Simulation summary

[r2SCAN+rVV10] amorphous Ti57Ta23Pb12Si8 oxide (remark: a learned potential made the glass): density = 5.62 g cm⁻³
[r2SCAN+rVV10] amorphous Ge33Te35Se32 (remark: a learned potential made the glass): harmonic lattice specific heat C_V at 100 K = 0.195 J g⁻¹ K⁻¹, harmonic lattice specific heat C_V at 150 K = 0.227 J g⁻¹ K⁻¹, harmonic lattice specific heat C_V at 200 K = 0.242 J g⁻¹ K⁻¹, harmonic lattice specific heat C_V at 250 K = 0.250 J g⁻¹ K⁻¹, harmonic lattice specific heat C_V at 300 K = 0.254 J g⁻¹ K⁻¹, harmonic lattice specific heat C_V at 400 K = 0.259 J g⁻¹ K⁻¹
[DFT-r2SCAN] a-Ge33.33O66.67 (at.%), Ge-site Ti, mean value for the sites sampled (remark: the same calculation in HSE06 failed its lab check; a learned potential made the glass): E(+1/0) - E_VBM = -0.18 eV
[r2SCAN+rVV10] a-(TiO2)0.642(BaO)0.197(SiO2)0.124(Bi2O3)0.036 (remark: a learned potential made the glass): harmonic lattice specific heat C_V at 500 K = 0.598 J g⁻¹ K⁻¹, harmonic lattice specific heat C_V at 600 K = 0.620 J g⁻¹ K⁻¹
[r2SCAN+rVV10] a-Si0.7B0.24Al0.06O1.415N0.29 (remark: a learned potential made the glass; the cells have voids): electronic dielectric constant = 2.46, total static dielectric constant = 4.54
[DFT-HSE06] a-Ta28.57O71.43 (at.%), Ta-site Ge (remark: this method missed its lab check; a learned potential made the glass; often inside a band): site-to-site standard deviation of the vertical transition level (-2 → -3) relative to the valence band maximum = 0.26 eV
[DFT-HSE06] a-Al28.57Mg14.29O57.14 (at.%), Al-site Nb, mean value for the sites sampled (remark: this method failed its lab check; a learned potential made the glass): effective correlation energy U for charge state +1 = 0.93 eV, effective correlation energy U for charge state 0 = 0.76 eV
[r2SCAN+rVV10] a-Al0.63Si0.32B0.05O0.955N0.47 (remark: a learned potential made the glass): electronic dielectric constant = 3.14, total static dielectric constant = 8.34